When an isolated slab with 8 metal-atom layers built from bulk non-polar Pbcn HfO₂ in the (011) orientation (Miller indices referred to a 4.9 × 5.7 × 5.2 Å cell, 3 H₂O adsorbed per 38 Å² surface cell on each side) is calculated with LDA on r²SCAN+rVV10 geometries (remark: the same calculation in r2SCAN+rVV10 missed its lab check), the surface energy per unit area (mean of both faces, relative to the crystal and free H2O at 0 K) is -0.5 J m-2 and the ΔE_ads per H₂O vs. the bare slab (exothermic if negative) is -1.872 eV.
We ran one-shot HSE06 on r²SCAN+rVV10 orbitals and geometries on a free-standing (100) film of 3 cation layers cut from polar orthorhombic (Pca21) Hf0.5Zr0.5O2 (polar axis c, Hf and Zr in alternate planes, bare) (remark: not checked against measurements; it may have no barrier to the lower form; only metastable) and found that its surface energy per unit area (mean of both faces) is 1.8 J m-2 and its energy with respect to the bulk monoclinic (P21/c) phase is 1043.4 meV per cation.